First-principles data

At the PBEsol level, HgPbSSe (P63mc) (remark: doubtful) shows a mean clamped-ion dielectric constant of 9.729 and a polarization-averaged long-wavelength refractive index of 3.119.
According to HISS, ZnGaAlO4 (I-4) has a highest phonon frequency at q = 0 for the cell used in the calculation of 782.2 1/cm.
According to r2SCAN, AlIn3Mg2O8 (R-3m, rhombohedral) has an average electron effective mass of 0.30 m0.
According to PET-OMAD-S (machine-learned potential), PdAgO2 (Pmmm, orthorhombic) has a compression modulus of 129 GPa.
According to PBEsol, GaInZn4O7 (P63/mmc, hexagonal) (ε_biax = +2.4% in the (0001) plane) has a minimum optical phonon frequency ω_min at the Γ point (imaginary modes negative) of 26.45 1/cm.
According to r2SCAN, Ca3Zn3BiSb2H3 (R3) has an average electron effective mass of 0.24 m0.
At the HISS+SOC level, SnGe5Si2 (Cmm2, orthorhombic) (ε_biax = +3% in the (001) plane) shows a strain energy per atom of 18.61 meV per atom and a mean biaxial stress (tension positive) of 4.149 GPa.
At the PET-OMat-S (machine-learned potential) level, Rh4Fe (I4/m, tetragonal) (remark: not the ground state) shows a stiffness matrix element C44 of 193.3 GPa, a highest phonon frequency at q = 0 for the cell used in the calculation of 230.1 1/cm, a ν_VRH of 0.200, a vL (polycrystal) of 5.894 km s⁻¹, a transverse acoustic velocity vT in polycrystalline form of 3.611 km s⁻¹ and a Debye temperature from elastic constants of 500.5 K.
At the LDA level, LiRbO2 (P63/mmc, hexagonal) shows a formation energy of -1.46 eV atom⁻¹.
According to B3PW91, CdSr2O3 (I4/mmm, tetragonal) (under 4 GPa pressure) has a theoretical minimum direct band gap of 3.716 eV.
According to mBEEF, delta-Ni2Al3 (P-3m1, trigonal) (-2% [11-20] uniaxial strain) has a V/N of 13.2 A^3/atom.
At the PBEsol level, Rb3KBr4F4 (Amm2) shows a compression modulus of 22 GPa.
At the revPBE0 level, Be5STe4 (Imm2, orthorhombic) shows a theoretical E_gap of 3.09 eV.
At the Stillinger-Weber (force field) level, Zn2Cd3Te5 (R3m, rhombohedral) shows a Hill shear modulus of 20.33 GPa, a Young's modulus E in the Hill approximation of 53.37 GPa, a stiffness matrix element C11 of 81.56 GPa, a stiffness matrix element C12 of 35.38 GPa, a stiffness matrix element C13 of 30.08 GPa and a stiffness matrix element C33 of 74.03 GPa.
At the rVV10 level, LiAlSe2 (P-4m2) shows a formation energy of -0.94 eV atom⁻¹.
According to r2SCAN, VW4HfN6 (P3m1, trigonal) (cell parameters taken from HfTi4VN6) has a mean nearest-neighbor separation of 2.105 angstrom and a W-site bond length averaged over the 6 nearest neighbours of 2.148 angstrom.
According to r2SCAN, tetragonal PbTiO3 (P4mm) (+2% uniaxial strain along [100]) has a ρ of 7.669 g/cm3, a mean nearest-neighbor separation of 1.987 angstrom and a distance from oxygen to the furthest atom in its first coordination sphere of 2.001 angstrom. Experiment gives unstrained PbTiO3 (tetragonal perovskite, P4mm) a density of 7.97 g/cm³.
At the r2SCAN level, CuRuNb2 (Cmmm, orthorhombic) shows a V/N of 15.3 A^3/atom.
According to HISS, Na2GeCl4 (Cmmm) has a V/N of 25.8 A^3/atom.
At the r2SCAN level, CaSrS2O8 (R-3, rhombohedral) shows a theoretical E_gap of 6.97 eV.
At the SevenNet-l3i5 (machine-learned potential) level, AlIn3ScN5 (R3m, rhombohedral) (+2% [1-100] uniaxial strain) (remark: without LO-TO splitting) shows a highest-frequency Γ mode without LO–TO splitting of 701 1/cm.
According to r2SCAN, Al2Pd (Fm-3m, cubic) (+3.6% biaxial strain parallel to (001), zero out-of-plane strain) has a density of states within about 0.2 eV of the Fermi energy of 0.384 states/eV per atom, an average Fermi velocity of 10.79 10⁵ m/s, a strain energy per atom of 33.47 meV per atom and a mean biaxial stress (tension positive) of 7.967 GPa.
According to PBEsol, IrRu3 (P63/mmc) has a density of states within about 0.4 eV of the Fermi energy of 0.824 states/eV per atom, a Hill shear modulus of 215.2 GPa, a Young's modulus E in the Hill approximation of 539.1 GPa, a stiffness matrix element C11 of 659.7 GPa, a stiffness matrix element C12 of 211.9 GPa and a stiffness matrix element C13 of 196.9 GPa.
According to SCAN, Li2TiF6 (Fm-3m) (remark: doubtful) has an average electron effective mass of 6.46 m0.